Simulation summary

[DFT (r2SCAN)] a-InGaZnO4 at a low density of 4.75 g/cm³, O atom (bonded to 1 In and 2 Zn; to 2 In and 2 Zn without the defect; 2.21 Å from the defect) at interstitial H (charge -1; as a hydroxyl; nearest metals In at 2.5 Å, Zn at 2.6 Å, In at 2.8 Å, Zn at 2.8 Å and Zn at 2.8 Å) (remark: such values missed their lab check; a learned potential made the glass; metals trap two of the electrons, and in HSE06 such forms are almost never as stable as charge +1; includes a lasting rearrangement of the glass): ¹⁷O NMR quadrupolar coupling parameter C_Q = -3.56 MHz, electric field gradient asymmetry parameter = 0.69